DFT results

Crystal & Functional & d(C–H) at the transition state for the bond being cleaved [Å] & H-O bond length in the transition state (forming bond) [Å] & Magnitude of the imaginary vibrational wavenumber at the saddle point, slab kept rigid [1/cm] & net charge on the adsorbate at the saddle point (Bader partitioning) [e] & ZPE difference between transition state and initial state [eV] \\
\hline
the reaction cyclo[C(CH2CH3)CH(O)CHCHCHCH]* + O* → cyclo[C(CH2CH2)CH(O)CHCHCHCH]* + OH* on Ru(10-11) & rev-vdW-DF2 & 1.48 & 1.31 & 1532 & -1.69 & -0.18 \\